[r2SCAN and PBEsol+U] NH4MnAs3S6 (R3): ion-clamped dielectric constant = 6.50, phonon contribution to the static permittivity = 4.60, refractive index (RI) = 2.55, birefringence = 0.230, sub-gap reflectivity R = 0.191, electronic polarisability = 42.5 Å³ per formula unit
[r2SCAN and r2SCAN+rVV10] Bi3ScSe6 (P21/m, no. 11): ion-clamped dielectric constant = 13.6, phonon contribution to the static permittivity = 33.9, refractive index (RI) = 3.68, birefringence = 0.299, sub-gap reflectivity R = 0.328, electronic polarisability = 52.7 Å³ per formula unit